1. Ru-Rh compound RuRh4 [C2/m, no. 12]: r²SCAN+rVV10 density of states within about 0.4 eV of the Fermi level 1.157 states/eV per atom
2. BaCuGa3 [I4mm]: PET-OMat-S (machine-learned potential) volume 22.0 Å³ per atom
3. Ga2GeMgO6(010) surface [C2/c, no. 15], d_slab = 10.4 Å: r²SCAN+D3(BJ) surface energy 1.44 J/m²
4. beta-O2Pb(100) surface, d_slab = 5.0 Å: r²SCAN mean distance to the nearest neighbour 2.129 Å, distance between the film's outermost nuclei 4.628 Å, shortest distance between two atoms 2.124 Å
5. BrCl2NbO [C2, no. 5], neutral niobium vacancy defect, periodic cell with 30 atoms: DD-PBE0 (remark: doubtful) calculated widest gap near the Fermi level 2.322 eV
6. CoTi2S4 [C2/m], (001) surface, 15.3 Å film: LDA (remark: doubtful: it includes the strain energy of another functional's geometry) surface energy 1.83 J/m²
7. S3Se3TaW2 [Cm, no. 8]: r²SCAN+D3(BJ) volume 19.5 Å³ per atom
8. strontium zirconium titanium oxide Sr2ZrTiO6 [I4/m, no. 87]: PBEsol energy of formation -3.34 eV per atom
9. GeO3Zn ilmenite, palladium-for-zinc substitution, 1 out of 8: HISS calculated widest gap near the Fermi level 4.423 eV, calculated gap between filled and empty levels 4.423 eV, net spin moment of the cell 2 μB, largest spin moment on one atom 1.486 μB
10. As2In5N2P [Cm, no. 8], antimony-for-arsenic substitution, 1 out of 6: HSE06 substitution energy 0.83 eV
11. Mn-Pd-Al compound MnPd6Al [P4/mmm, no. 123], neutral aluminum-on-manganese antisite defect, periodic cell with 32 atoms: BEEF-vdW density of states within about 0.4 eV of the Fermi level 0.778 states/eV per atom, spin polarisation near the Fermi level 3.51 %, net spin moment of the cell 12.43 μB, largest spin moment on one atom 3.884 μB
12. cesium indium bismuth hydride CsInBiH [P3m1, no. 156]: AM05 (remark: doubtful: the gap is so narrow that the bands may be crossed or inverted) calculated smallest direct gap 0.074 eV
13. Sr3CaAg4 [P4/mmm], neutral Sr vacancy (site 2 of 3), 32-atom cell: r²SCAN density of states within about 0.4 eV of the Fermi level 0.640 states/eV per atom
14. InGaAl3Sb5 [Imm2], (010) surface, 8.8 Å film: LDA ionization potential 4.86 eV
15. AlAs2B6InSb6 [Fmm2, no. 42]: PBEsol volume 19.7 Å³ per atom
16. ruthenium cobalt silicide RuCo3Si8 [Fmmm, no. 69], nickel-for-cobalt substitution (site 2 of 2), 1 out of 6: HISS+SOC density of states within about 0.4 eV of the Fermi level 0.283 states/eV per atom
17. GeSe4Sn(101) surface [P-42c, no. 112], d_slab = 5.0 Å: PBEsol surface energy 0.08 J/m²
18. 2H-Se2Ta, gold-for-tantalum substitution, 1 out of 8: optB88-vdW (remark: doubtful: the cells may differ in a second way, such as a distortion that only some of them made, so their differences needn't come from the stated change) density of states within about 0.4 eV of the Fermi level 0.469 states/eV per atom
19. Fe-Pt-Zn compound FePt5Zn4 [P4/mmm, no. 123], (110) face, d_slab = 7.9 Å: r²SCAN+rVV10 calculated band gap 0.00 eV
20. ytterbium cerium selenide YbCeSe3 [Cmcm, no. 63], (100) face, d_slab = 4.0 Å: BEEF-vdW (remark: 4f levels left out) ionization potential 6.05 eV
21. Cs3TeO4F [P-43m]: HSE06 calculated widest gap near the Fermi level 5.119 eV, calculated gap between filled and empty levels 5.119 eV
22. AgTe3I [Pmna], As substituting for Te (3-fold site), 1 in 24: LDA (remark: doubtful: it includes the strain energy of another functional's geometry) substitution energy 0.49 eV
23. calcium lanthanum gold germanide CaLaAuGe [F-43m, no. 216], neutral boron interstitial, 32-atom supercell, elemental reference states: vdW-DF-cx (remark: doubtful: it includes the strain energy of another functional's geometry) defect formation energy 1.66 eV
24. Hf2MnRh [P4/mmm], Fe substituting for Mn, 1 in 8: r²SCAN+rVV10 density of states within about 0.4 eV of the Fermi level 0.340 states/eV per atom